First-principles data

* H interstitial near the amorphous HfO2/amorphous In2O3 interface, 0.5 Å into the amorphous HfO2 from interface 2, bonded to 1 O at charge +1, bonded to 2 In at charge -1: HSE06 (remark: one site in one model; one charge is only metastable; its depth differs with its charge; this method missed its lab check) +1/0 trap level above the valence band edge of amorphous In2O3 5.43 eV, energy from the +1/0 transition level up to the amorphous In2O3 CBM -3.40 eV, +1/0 trap level above the valence band edge of amorphous HfO2 5.44 eV, energy from the +1/0 transition level up to the amorphous HfO2 CBM 0.12 eV, +1/-1 trap level above the valence band edge of amorphous In2O3 3.44 eV, energy from the +1/-1 transition level up to the amorphous In2O3 CBM -1.40 eV